Simulation summary

the reaction WOCl4* → WOCl3* + Cl* on Si-terminated tetragonal WSi2(112) precovered with 5.6 I per nm² (1.24 nm² cell) was studied in r²SCAN+rVV10//rev-vdW-DF2 (remark: the same calculation in rev-vdW-DF2 missed its lab check on clean surfaces' barriers; the surface itself rearranges; the layer rearranges into a higher form than its reference, and a lower one may exist; the layer has a lower arrangement that the search missed; the barrier may be too high, as the path starts above the reactants' lowest state; the saddle has no imaginary mode on a rigid slab; may include a further rebuilding of the surface), where its activation barrier from the adsorbed reactant equals 0.73 eV.
Within HSE06, mercury incorporated on the aluminum sublattice in alpha-Al2O3 (#167) (μ_tot(q = 0) = 1 μB, μ_tot(q = -1) = 0 μB) is found to have a transition level above valence band (0/-1) of 1.85 eV and a transition level below conduction band (0/-1) of 6.26 eV.